According to rev-vdW-DF2, a two-dimensional structure of Ge4S2SeTe (Pm) (2-layer stack) (remark: doubtful) has an E_vac − E_VBM of 4.7 eV. According to PBEsol, the SnSSe(1 1 0) surface (Imma) (5.3 Å thick) has an E_vac − E_VBM of 5.7 eV. At the HSE06 level, the (010) surface of Ge2STe (Cm) (8.0 Å film) shows an E_vac − E_VBM of 5.1 eV. According to LAK, a two-dimensional structure of orthorhombic SiP (Cmc2_1) (2-layer stack) has an E_vac − E_VBM of 5.9 eV.